Computed values

When Sr2Ca3P4 [P21/c] is calculated with HSE06 with spin–orbit coupling, the undoped thermopower at 900 K with ∇T along the direction of best electrical conduction is 1 μV K⁻¹, the thermoelectric power of the undoped crystal along its second-best conducting axis at 900 K is -802 μV K⁻¹ and the intrinsic thermopower along the third most conductive direction at 900 K is 350 μV K⁻¹. We ran DFT (r2SCAN) on orthorhombic MgGaF5 [C2221, No. 20] and found that its frequency ω of the strongest infrared-active mode is 407 cm^-1, its maximum IR mode intensity is 274 km/mol, its total integrated IR intensity is 1824 km/mol and its highest polar longitudinal optical phonon frequency is 664 cm^-1. When holes in Y2SiO5 [Pnma] is calculated with r2SCAN with spin–orbit coupling, the 600 K Seebeck coefficient when doped to 1e+18 carriers per cubic centimeter is 803 μV K⁻¹, the 600 K Seebeck coefficient when doped to 1e+19 carriers per cubic centimeter is 604 μV K⁻¹, the 600 K Seebeck coefficient when doped to 1e+20 carriers per cubic centimeter is 406 μV K⁻¹ and the 600 K Seebeck coefficient when doped to 1e+21 carriers per cubic centimeter is 205 μV K⁻¹. We ran DFT (r2SCAN) on tetragonal BaAu2O4 [I41/a, No. 88] (at a temperature of 300 K) and found that its frequency ω at which the normalized cumulative κL of 100 nm grains reaches 50% is 63 cm^-1 and its frequency ω at which the normalized cumulative κL of 100 nm grains reaches 90% is 150 cm^-1.